Computed values

formula & case & theory & remark & result \\
\hline
α-Al2O3(0001) hydroxylated to 15.3 bridging OH/nm² & reaction O-H* + Sn(tBu)(NMe2)3 → O-Sn(tBu)(NMe2)2* + HNMe2 (first ligand exchange), 1.37 nm² cell & r2SCAN+rVV10 & this method missed its lab check on barriers; a lower path may exist; includes a rearrangement after desorption & overall energy barrier including desorption (largest rise from any state to a subsequent one) 0.90 eV \\
clean (101) surface of anatase TiO2 & etch step *Ti + *OH + HCl(g) → *Ti-Cl + H2O(g) (HCl turning OH into H2O; once the site has reacted with 1 HCl), 1.16 nm² cell & RPBE//r2SCAN+rVV10 & not checked against measurements; a higher saddle may lie on the way; the barrier may be largely the molecule's release from another site & overall barrier including desorption (largest rise from any state to a later one) 0.49 eV \\
SiO2(101) (α-cristobalite, 4.9 single silanols/nm²) & reaction O-In(NMe2)2* + NH3 → O-In(NH2)(NMe2)* + HNMe2 (co-reactant's ligand exchange; following O-H* + In(NMe2)3 → O-In(NMe2)2* + HNMe2; the grafted In is bonded to one O and one OH of the surface), 1.63 nm² cell & rev-vdW-DF2//r2SCAN+rVV10 & r2SCAN+rVV10 missed its lab check on barriers; a barrierless path may exist; a higher saddle may lie on the way; a lower path may exist; the path ends above the lowest product, and the step's own rise may be far lower; the saddle covers only a later part of the step; the starting surface has a lower form & overall energy barrier including desorption (largest rise from any state to a subsequent one) 1.42 eV \\
hydroxyl-covered β-Ga2O3(010) surface bearing 5.8 terminal and 5.8 bridging OH groups nm⁻² & reaction O-H* + Ga(NEt2)3 → O-Ga(NEt2)2* + HNEt2 (first ligand exchange), 1.37 nm² cell & r2SCAN+rVV10 & this method missed its lab check on barriers; other bonds change too; the path ends above the lowest product, and the step's own rise may be far lower & overall energy barrier including desorption (largest rise from any state to a later one) 1.82 eV \\